Simulation summary

orthorhombic Br₉Cs₅Nb₂S₄ (Immm), neutral bromine monovacancy (site 3 of 3), 40-site supercell by DD-RSH-CAM => calculated gap between filled and empty levels 3.480 eV, net spin moment of the cell 1 μB, largest spin moment on one atom 0.979 μB
tetragonal Ag₂AsCuS₄ (I4̄), calcium-for-silver substitution (site 1 of 2), 1-in-10 replacement by vdW-DF2 => calculated gap between filled and empty levels 0.000 eV